Calculations on a Zr–Al defect pair (Zr$_\text{Si}$–Al$_\text{Si}$) in alpha-quartz silicon(IV) oxide (charge 0, spin 1/2, about C1 symmetry, nucleus: Si with 4 O at 1.60 to 1.62 Å, 4.78 Å from the atom with the most spin) with HSE06 (remark: HSE06, which gave the structure, may spread the hole too far; the isotropic part lacks core polarization) yield an A$_{iso}$(²⁹Si) of 0.64 MHz and a ²⁹Si anisotropic HFCC A$_{aniso}$ (A∥ = A$_{iso}$ + 2A_aniso) of -0.12 MHz.
With r²SCAN ΔSCF on r²SCAN+rVV10 geometries, we obtain for a surface Hf atom (bonded to 3 O and 3 F, and to C of the adsorbate; 2.7 Å below the adsorbate-free surface's top heavy atom) beside intact adsorbed CO on amorphous HfO$_2$ with 6.7 F atoms/nm² (surface concentration Γ = 0.84 nm⁻²) (remark: its lab check passed, but had no case like this; one small patch, and a learned potential made the glass; the surface is metastable, as it has a lower form; less sure for a transition metal in a compound) a binding energy offset of the hafnium 4f7/2 photoemission peak from the substrate's own peak of 0.79 eV, an initial-state Hf 4f7/2 chemical shift referenced to the substrate signal of 0.58 eV and a final-state component of the Hf 4f7/2 CLS (referenced to the substrate line) of 0.21 eV.